Simulation summary

harmonic transition-state theory on optB88-vdW//rev-vdW-DF2 run on reaction Rh(acac)(cod)* → Rh(acac)* + cod* on Rh(211), acac: acetylacetonate, cod: 1,5-cyclooctadiene (remark: the same calculation in rev-vdW-DF2 missed its lab check on barriers; the barrier may be too low, as DFT didn't follow the whole path; the barrier may be far too high, as the path may not begin at the reactant's lowest pose; DFT didn't follow the whole path) finished: 200 °C forward rate constant, log10(k/s⁻¹) = 8.6, 300 °C forward rate constant, log10(k/s⁻¹) = 9.5, 400 °C forward rate constant, log10(k/s⁻¹) = 10.1, log10(k_rev/s⁻¹) at 300 °C, per site at unit coverages = 3.7
harmonic transition-state theory on optB88-vdW//rev-vdW-DF2 run on Ir(cyclo[CCH2CH2CHCHCH2CH2CH])(EtCp)(a) → Ir(EtCp)(a) + cyclo[CCH2CH2CHCHCH2CH2CH](a) on the Ir(111) facet (remark: the same calculation in rev-vdW-DF2 missed its lab check on barriers; an adsorbate's ring lies on the surface, and has nearly left its metal; no saddle was found on the path) finished: 200 °C forward rate constant, log10(k/s⁻¹) = 0.7, 300 °C forward rate constant, log10(k/s⁻¹) = 3.1, 400 °C forward rate constant, log10(k/s⁻¹) = 4.9
harmonic transition-state theory on r²SCAN+rVV10//rev-vdW-DF2 run on reaction Ru(C6H6)(chd)* → Ru(cyclo[CCHCHCHCHCH])(chd)* + H* on Ru(10-15) precovered with 1.2 chd per nm², 1.69 nm² cell, chd: 1,3-cyclohexadiene (remark: the same calculation in rev-vdW-DF2 missed its lab check on clean surfaces' barriers; an adsorbate's ring lies on the surface, and has nearly left its metal; may be too fast, as any rise to the separated fragments isn't counted) finished: 200 °C forward rate constant, log10(k/s⁻¹) = 7.2, 300 °C forward rate constant, log10(k/s⁻¹) = 8.2, 400 °C forward rate constant, log10(k/s⁻¹) = 8.9